compound  symmetry  theory  formation energy [eV/atom]
Mg4IrPtSi2  #187  PBEsol  -0.63